Calculated properties

formula & system & theory & remark & result \\
\hline
a free-standing (-111) film of 6 cation layers cut from monoclinic (P21/c) ZrO2 & bare, doped with 2 Sc for Zr and 1 O vacancy per 44 Å² cell, dopants in the middle layers & r2SCAN+rVV10 & not checked against measurements & solution energy (taking up bixbyite Sc2O3 and giving off monoclinic ZrO2) 0.801 eV per Sc; magnitude of the change on doping in the vacuum-level step 0.12 eV \\
free-standing (101)-oriented anatase TiO$_2$ film (I41/amd, 6 cation layers thick) & bare 2×1 supercell of 39 Å² with 2 Sc substituting for Ti and 1 O vacancy, dopants in cation layer 2 from the surface & r2SCAN on r2SCAN+rVV10 geometries & not checked against measurements & solution energy (taking up bixbyite Sc2O3 and giving off rutile TiO2) 0.966 eV per Sc; change on doping in the vacuum-level step (face near the dopants minus far face) -0.53 eV \\
unsupported (001) nanosheet comprising 6 cationic layers of orthorhombic Pca21-Hf$_{0.5}$Zr$_{0.5}$O$_2$ & c polar axis, Hf and Zr ordered in alternate planes, 1×2 lateral cell, 2 pairs of OH⁻ (positive face) and H⁺ (negative face), 2 Sc at Hf sites plus 1 O vacancy per 53 Å² cell, dopants in the surface cation layer of the positive face & r2SCAN+rVV10 & not checked against measurements; includes a lasting rearrangement of the host & solution energy (taking up bixbyite Sc2O3 and giving off monoclinic HfO2) 0.054 eV per Sc \\
unsupported w-GaN(0001) film (P6_3mc, 7 cation layers) & 2×2 cell of 35 Å², terminated by 3 OH⁻ (positive face) and 3 H⁺ (negative face), with 1 Ga replaced by Sc in the surface cation layer at the positive face & LDA on r2SCAN+rVV10 geometries & not checked against measurements & solution energy (taking up rock-salt ScN and giving off wurtzite GaN) -0.671 eV per Sc \\